At the r2SCAN+rVV10 level, TlUH2Br8 in P-1 shows a ΔE_hull of 10 meV/atom, an atomisation energy per atom of 3.03 eV atom⁻¹, a ρ_calc of 4.65 g/cm^3 and a formation energy E_f calculated with spin–orbit coupling (SOC) of -0.952 eV atom⁻¹.
At the r2SCAN+rVV10 level, C12H12N4O2S in P-1, no. 2 shows an electron effective mass of 3.30 m₀.
At the DFT-HSE06 level, Pt8Zn2Sn in C2/m, no. 12 shows a theoretical electronic band gap of 0.00 eV.
At the DFT-HSE06 level, K2Sc2SnSe6 in C2/m, no. 12 shows a theoretical electronic band gap of 1.43 eV.